formula; space group; system; functional; remark; formation enthalpy [eV]
cadmium zirconium antimonide CdZrSb2; P3m1, #156; neutral vacant Zr site, pure-element reservoirs, 36-atom supercell; DFT (PBE); -; 1.69
Cd3ZnS3Se; Ima2; neutral S-on-Se antisite, 32-atom cell, from the pure elements; DFT (LDA); doubtful: it includes the strain energy of another functional's geometry; -0.32
Pt2Si; P31m; neutral Pt-on-Si antisite (site 2 of 2), 27-atom cell, Si-rich; PET-OMAD-S (machine-learned potential); -; 4.35
CeO2; I41/amd; neutral Ce vacancy, 30-atom cell, Ce-rich; DFT (LDA); -; 17.30
Cd6SSe5; Cm, #8; neutral vacant Se site (site 5 of 5), pure-element reservoirs, 24-atom supercell; DFT (PBEsol); doubtful: it relaxed to a cell whose proportions differ from the given one's by over 8%; 2.62
niobium molybdenum nitride NbMoN2; P3m1, #156; neutral vacant Mo site (site 2 of 2), pure-element reservoirs, 32-atom supercell; AM05; doubtful: it includes the strain energy of another functional's geometry; 1.33
lithium iron phosphide LiFeP; P4/nmm, #129; neutral vacant P site, pure-element reservoirs, 24-atom supercell; PET-OMat-S (machine-learned potential); -; 3.96
Ti3TaAl8; Imm2; neutral Al vacancy (site 4 of 8), 24-atom cell, from the pure elements; MS2; doubtful: it includes the strain energy of another functional's geometry; 2.35
AlPSe4; C2, #5; neutral Se on the P site, pure-element reservoirs, 36-atom supercell; DFT (LDA); doubtful: it includes the strain energy of another functional's geometry; 2.04
magnesium metavanadate (MgV2O6); C2/m, #12; neutral Mg on the vanadium site, pure-element reservoirs, 27-atom supercell; BLYP; doubtful: it includes the strain energy of another functional's geometry; 6.68
ordered Mg0.5Zn0.5O; P3m1, #156; neutral vacant Mg site, -4.5% biaxial (0001) strain, 36-atom supercell, elemental reference states; DFT (PBEsol); -; 8.26
rhombohedral perovskite cesium germanium iodide; -; neutral vacant Cs site, pure-element reservoirs, 45-atom supercell; DFT (PBEsol); -; 3.60
In5AlAs6; P1; neutral Al-on-As antisite (site 1 of 6), 36-atom cell, from the pure elements; PET-MAD-S 1.6 (machine-learned potential); -; 2.88
gallium aluminum nitride GaAl2N3; Cm, #8; neutral vacant N site (site 6 of 6), pure-element reservoirs, 24-atom supercell; DFT (PBE); -; 5.04
Sb2SeTe2; R3m; neutral Se vacancy, 35-atom cell, from the pure elements; SevenNet-0+D3(BJ) (machine-learned potential); -; 1.17
Ni20B6Sn3; Fm-3m, #225; neutral vacant Ni site (14-fold site), pure-element reservoirs, 29-atom supercell; DFT (PBEsol); -; 1.23
ordered Ge2.5Si0.5N4; I-4, #82; neutral interstitial Si, pure-element reservoirs, 28-atom supercell; PET-OMat-S (machine-learned potential); -; 5.71
Nb2CAs MAX phase; P63/mmc, #194; neutral H interstitial, pure-element reservoirs, 32-atom supercell; DFT (PBEsol); -; 1.11
sodium indium tungstate (NaInW2O8); P2, #3; neutral vacant O site (site 3 of 4), pure-element reservoirs, 24-atom supercell; DFT (r2SCAN); -; 4.25
LaYNb2O8; C2; neutral La-on-Nb antisite (site 2 of 2), 24-atom cell, from the pure elements; PET-OMat-S (machine-learned potential); -; 3.19
cubic zinc sulfide; -; neutral vacant S site, 32-atom simulation cell, Zn-rich chemical potentials; RPBE; doubtful: it includes the strain energy of another functional's geometry; 1.26
TiSiC2; P63mc; neutral C interstitial, 32-atom cell, from the pure elements; MACE-MPA-0 (machine-learned potential); -; 1.21
GaSBr; Pmmn; neutral Ga vacancy, 24-atom cell, from the pure elements; PET-OMat-S+D3(BJ) (machine-learned potential); -; 3.16
α-lithium nitride; -; neutral vacant N site, 32-atom simulation cell, N-rich chemical potentials; DFT (LDA); doubtful: it includes the strain energy of another functional's geometry; 3.24